Simulation summary

compound & space group & case & method & remark & reduction of the lattice thermal conductivity at 300 K [%] & added thermal resistivity at 300 K [m K/kW] \\
\hline
zinc-blende BP & F-43m & O on P's site, neutral, 1 unpaired electron, 1e20 defects/cm³ & HSE06 (partly with r2SCAN force constants) + T-matrix and Boltzmann transport & the same calculation in r2SCAN missed its lab check; leaves out scattering by the defect's spin or reorientation; from a small supercell, whose images affect the defect strongly & 51 & 2.0 \\
diamond (C) & - & substitutional Pd, defect density 1e20 cm-3, -1 charge state, 3 unpaired spins, electron-phonon scattering not included & PBEsol (partly with r2SCAN force constants) + T-matrix and Boltzmann transport & the same calculation in r2SCAN missed its lab check on dopants that give free carriers; leaves out scattering by the defect's spin or reorientation; from a small supercell, whose images affect the defect strongly & 78 & 1.5 \\
3C-SiC & F-43m & interstitial F, charge -1, no free-carrier scattering, 1e20 defects/cm³ & r2SCAN + T-matrix and Boltzmann transport & this method missed its lab check on dopants that give free carriers; the defect's scattering is probably a little low; may not be converged in the phonon mesh & 38 & 1.2 \\
wurtzite AlN & P63mc & Fe on Al's site, charge -1, 4 unpaired electrons, no free-carrier scattering, 1e20 defects/cm³, averaged over directions & r2SCAN + T-matrix and Boltzmann transport & this method missed its lab check on dopants that give free carriers; the defect's scattering is probably a little low; leaves out scattering by the defect's spin or reorientation & 55 & 3.6 \\